Calculated properties

Calculations on Cd2Te3I4 (space group No. 164) with r²SCAN+D4 yield a net magnetization of 0.0 μB per atom.